First-principles data

Mg2AgGaSe4 (I-42m) by r2SCAN → CBM effective mass 0.17 m_0
Ba4Ca5Se3Te6 (C2) by r2SCAN (remark: doubtful) → CBM effective mass 0.39 m_0
CsRbBi2O5 (P1) by AM05 (remark: doubtful) → CBM effective mass 1.05 m_0
Mg2Al3GaO8 (Cm) by r2SCAN → CBM effective mass 0.36 m_0
RbAgZnS2 (Cmme) by HLE16 → CBM effective mass 0.48 m_0
Sr3SiN3 (R-3) by GLLB-SC → CBM effective mass 1.64 m_0
GeSSe (P21/c) by N12 → CBM effective mass 0.86 m_0
Mg2VI6 (C2/m), freestanding sheet, 1-layer by r2SCAN+D3(BJ) → CBM effective mass 1.56 m_0
Mg2Zn2S3Te (Cm) by r2SCAN → CBM effective mass 0.22 m_0
Al4SnGeTe2 (I-4) by BEEF-vdW → CBM effective mass 0.09 m_0
SiSTe (P21/c) by LDA → CBM effective mass 0.54 m_0
Mg3CdSe4 (P-43m) by WC → CBM effective mass 0.16 m_0